At the scalar-relativistic Hartree-Fock level, an isolated pair of neutral Ti and Kr atoms (lowest electronic state found, relative to the separate atoms) (remark: not checked against measurements) shows a pair interaction energy at an interatomic distance of 0.25 Å of 8485.8 eV, a pair interaction energy at an interatomic distance of 0.3 Å of 5560.0 eV, a pair interaction energy at an interatomic distance of 0.35 Å of 3868.3 eV, a pair interaction energy at an interatomic distance of 0.4 Å of 2675.6 eV, a pair interaction energy at an interatomic distance of 0.45 Å of 1880.6 eV and a pair interaction energy at an interatomic distance of 0.5 Å of 1365.9 eV. According to rev-vdW-DF2//r²SCAN+rVV10, the reaction C6H6N* + H2 → aniline + H* at a full inhibitor layer of aniline (bound by aniline → C6H6N* + ½ H2; 5.4 per nm²) on bare Cu(111) (1.48 nm² cell) (remark: r2SCAN+rVV10 missed its lab check on layers' densities and losses; a higher saddle may lie on the way) has a transition-state energy referenced to the reactants at infinite separation of 0.59 eV and a maximum activation energy from any minimum along the reaction path of 0.39 eV.